First-principles data

Task: estimate the PBEsol result for a neutral vacancy on the Al sublattice in wurtzite aluminium nitride (P6$_{3}$mc) (+2.4% biaxial strain in the (0001) plane, 48-atom supercell).
Answer: net magnetic moment of the simulation cell (spin only) 3 μ_B and maximum local spin moment 0.433 μ_B

Q: What does PBE give for a HfO$_{4}$Sn(010) slab (Cmmm) (10.2 Å thick) (remark: doubtful: it includes the strain energy of another functional's geometry)?
A: The surface energy is 1.27 J m⁻².

Q: What does WC give for an Al$_{2}$GaP$_{4}$Sc(110) slab (P4/mmm) (10.3 Å thick)?
A: The E$_{vac}$ − E$_{F}$ is 4.67 eV.

Q: What does PBE+D3(BJ) give for a neutral vacancy on the Ga sublattice in gallium monosulfide (R-3m) (+2.4% biaxial strain in the (0001) plane, 64-atom supercell)?
A: The mean outward NN displacement Δr around the defect is -0.596 Å and the greatest distance moved by any host atom is 1.203 Å.

Q: What does PBE give for a (100)-cut slab of Al$_{3}$Li (ca. 10 Å thick, outermost aluminum exchanged for indium)?
A: The mean nearest-neighbour distance is 2.821 Å and the shortest interatomic distance between a substituted site and the remainder of the film is 2.757 Å.

Q: What does PBE give for a neutral Nb-on-Mo antisite (site 3 of 3) in NbMo3S8 (Pmm2) (24-atom cell) (remark: doubtful)?
A: The electronic density of states near the Fermi level (within about 0.4 eV) is 0.361 states/eV per atom.

Q: What does PBEsol give for a neutral vacancy on the C sublattice in wurtzite tin monocarbide (P6$_{3}$mc) (36 atoms/cell)?
A: The mean outward NN displacement Δr around the defect is -0.078 Å and the greatest distance moved by any host atom is 0.079 Å.

Task: estimate the PBEsol result for Ag on the Zn site (site 1 of 4) in BeMgSe$_{6}$Zn$_{4}$ (P3m1) (1 of 12 replaced).
Answer: lattice parameter a 3.957 Å, c lattice constant 19.65 Å, mean dopant–neighbour distance over the 4 closest atoms 2.546 Å and volume change per atom 0.564 %

Task: estimate the PBEsol result for a neutral vacancy on the In sublattice (site 1 of 2) in GaIn$_{2}$N$_{4}$Sc (P3m1) (32 atoms/cell).
Answer: net magnetic moment of the simulation cell (spin only) 2.996 μ_B and maximum local spin moment 0.499 μ_B

Q: What does PW91 give for CCo$_{2}$Ir$_{2}$ (P4/mmm)?
A: The electronic density of states near the Fermi level (within about 0.4 eV) is 1.318 states/eV per atom, the spin polarization near the Fermi level is -29.32 % and the maximum local spin moment is 1.508 μ_B.

Q: What does HSE06@PBE give for a (010) film of KO3Cl (about 8 Å thick, with Se for the outermost O)?
A: The E$_{vac}$ − E$_{CBM}$ is 2.95 eV.

Q: What does PBEsol+D3 give for CuAu-ordered GaInP$_{2}$?
A: The arithmetic mean of the Voigt and Reuss shear moduli is 39.17 GPa, the E$_{Hill}$ is 100.9 GPa, the formation energy referenced to the F-43m phases of InP and GaP is 17.43 meV/atom, the Poisson's ratio (Voigt–Reuss–Hill average) is 0.288, the polycrystalline P-wave velocity is 5.377 km s⁻¹ and the isotropic aggregate V$_{S}$ is 2.933 km s⁻¹.

Task: estimate the WC result for a bismuth disulfide(001) slab (C2/m) (4.4 Å thick) (remark: doubtful: it includes the strain energy of another functional's geometry).
Answer: surface energy 0.23 J m⁻²

Task: estimate the PBE result for a PtSi$_{2}$Zr(100) slab (Pmn2$_{1}$) (6.1 Å thick).
Answer: mean nearest-neighbour distance 2.554 Å, film thickness measured between the outermost atomic centers 4.360 Å and minimum distance between any two atoms 2.453 Å

Task: estimate the PET-OMAD-S (machine-learned potential) result for BaAgAs (P63/mmc).
Answer: ΔH$_{f}$ -0.77 eV/atom

Q: What does PBE give for rhombohedral GaLaO$_{3}$ (remark: doubtful)?
A: The hole effective mass m$_{h}$* harmonically averaged over directions is 1.374 m₀.